{"formula": "TiWO2F6", "sg": "#38", "xc": "r²SCAN+rVV10", "static dielectric constant ε0": 27.0}
{"formula": "KNa2Bi3", "sg": "#47", "xc": "r²SCAN+rVV10", "net magnetization [μB/atom]": 0.00}
{"formula": "BaTh2P3", "sg": "P-3m1", "xc": "r²SCAN+rVV10", "net magnetization [μB/atom]": 0.00}
{"formula": "rutile TiO2", "sg": "#136", "xc": "r²SCAN", "calculated EP at the smallest direct gap [eV]": 0.00}
{"formula": "In2TaBrF6", "sg": "#147", "xc": "r²SCAN+rVV10 with independent particles and G0W0's gap", "high-frequency dielectric constant ε∞ in the independent-particle approximation": 3.31}
{"formula": "Mg2CdAs2", "sg": "#122", "xc": "r²SCAN+rVV10", "ρ [g/cm3]": 4.23, "decomposition energy (negative if stable) [meV per atom]": 73, "cohesive energy Ec [eV atom⁻¹]": 2.71}
{"formula": "TcRuSi2", "sg": "#225", "xc": "PBE", "net magnetization [μB/atom]": 0.00}
{"formula": "MnFeN2", "sg": "#123", "xc": "r²SCAN", "average volume per atom [Å³ per atom]": 9.1}
{"formula": "Li2HgGa", "sg": "#216", "xc": "r²SCAN", "width of the transparency window above the lowest plasmon [eV]": 0.00, "hyperbolic window width ΔE [eV]": 0.00, "CIE 1976 a,b chroma": 50, "L*": 63, "a* value": 50, "CIELAB b*": -7}
{"formula": "Nb2MoAu2", "sg": "#139", "xc": "r²SCAN", "net magnetization [μB/atom]": 0.00}
{"formula": "PbGeTeO6", "sg": "#149", "xc": "HSE06", "calculated smallest direct gap [eV]": 3.87}
{"formula": "AlSbO4", "sg": "#18", "xc": "HSE06", "net magnetization [μB/atom]": 0.00}